Simulation summary

a-Hf0.6Sc0.4O1.8 gate dielectric on 4H-SiC; r2SCAN (remark: a learned potential made the glass); gate insulator density ρ_ins: 7.008 g/cm^3; electronic dielectric constant of the gate insulator: 4.088
a-Si0.8La0.2O1.16N0.5 gate dielectric on GaN; r²SCAN with hybrid band edges (remark: a learned potential made the glass; this method failed a lab check: barrier for electrons); conduction band offset (CBO, the insulator relative to the semiconductor): 2.637 eV
cubic InP(110)/rhombohedral RbSmS2(10-14); r²SCAN+rVV10; separation work: 0.59 J/m2; shortest interfacial contact distance: 2.59 Å; interfacial dipole: 1.51 eV
rhombohedral LaCuO2(01-12)/tetragonal Cu2CdGeSe4(001) interface; r²SCAN+rVV10 with HSE06 band edges; valence band step from the substrate to the film: -1.16 eV; conduction band step from the substrate to the film: 1.83 eV